Within PBEsol+DMFT, rhombohedral VMo2N3 (#155) is found to have a largest local d moment surviving at long times in the paramagnet of 0.176 μB, a maximum equal-time d-shell moment of 1.711 μB and a mass enhancement factor of 1.183.
Within PBEsol+DMFT, tetragonal ordered W0.5Mo0.5Pt (#123) (on the lattice of WMoRh2) is found to have a largest local d moment surviving at long times in the paramagnet of 0.154 μB, a maximum equal-time d-shell moment of 1.766 μB and a mass enhancement factor of 1.068.
Within PBEsol+DMFT, tetragonal CrAu5 (#123) (remark: not the ground state) is found to have a largest local d moment surviving at long times in the paramagnet of 4.377 μB and a maximum equal-time d-shell moment of 4.455 μB.
Within PBEsol+DMFT, hexagonal chromium diphosphide (#187) is found to have a largest local d moment surviving at long times in the paramagnet of 0.069 μB and a maximum equal-time d-shell moment of 1.896 μB.
orthorhombic TiSi3C4 (#38) was studied in PBEsol+DMFT, where its largest local d moment surviving at long times in the paramagnet equals 0.026 μB and its maximum equal-time d-shell moment equals 1.436 μB.
Within PBEsol+DMFT, Mg3VO4 (P2/c) is found to have a largest local d moment surviving at long times in the paramagnet of 2.907 μB and a maximum equal-time d-shell moment of 2.983 μB.
orthorhombic Hf3NbC2N2 (#65) was studied in PBEsol+DMFT, where its largest local d moment surviving at long times in the paramagnet equals 0.115 μB, its maximum equal-time d-shell moment equals 1.640 μB and its mass enhancement factor equals 1.059.
Within PBEsol+DMFT, monoclinic CoPtAl5 (#8) is found to have a largest local d moment surviving at long times in the paramagnet of 0.129 μB, a maximum equal-time d-shell moment of 1.354 μB and a mass enhancement factor of 1.128.
V3S3SeTe2 (Cm) was studied in PBEsol+DMFT, where its largest local d moment surviving at long times in the paramagnet equals 0.578 μB, its maximum equal-time d-shell moment equals 1.894 μB and its mass enhancement factor equals 1.551.
Within PBEsol+DMFT, monoclinic InGaAlVAs4 (#6) is found to have a largest local d moment surviving at long times in the paramagnet of 2.213 μB and a maximum equal-time d-shell moment of 2.579 μB.
hexagonal copper(II) sulfide (#186) was studied in PBEsol+DMFT, where its largest local d moment surviving at long times in the paramagnet equals 0.034 μB, its maximum equal-time d-shell moment equals 0.557 μB and its mass enhancement factor equals 1.041.
Within PBEsol+DMFT, trigonal InCdVBr6 (#149) (on the lattice of InMnVBr6) is found to have a largest local d moment surviving at long times in the paramagnet of 3.025 μB and a maximum equal-time d-shell moment of 3.158 μB.
Within PBEsol+DMFT, TaCoRh2 (P4/mmm) is found to have a largest local d moment surviving at long times in the paramagnet of 0.319 μB, a maximum equal-time d-shell moment of 1.503 μB and a mass enhancement factor of 1.388.
tetragonal WRu4Al3 (#139) was studied in PBEsol+DMFT, where its largest local d moment surviving at long times in the paramagnet equals 0.054 μB, its maximum equal-time d-shell moment equals 1.420 μB and its mass enhancement factor equals 1.102.
Within PBEsol+DMFT, rhombohedral LaFeAl4Ge2 (#166) is found to have a largest local d moment surviving at long times in the paramagnet of 0.913 μB, a maximum equal-time d-shell moment of 1.792 μB and a mass enhancement factor of 1.959.
orthorhombic manganese monoboride (#63) was studied in PBEsol+DMFT, where its largest local d moment surviving at long times in the paramagnet equals 1.272 μB, its maximum equal-time d-shell moment equals 2.249 μB and its mass enhancement factor equals 3.158.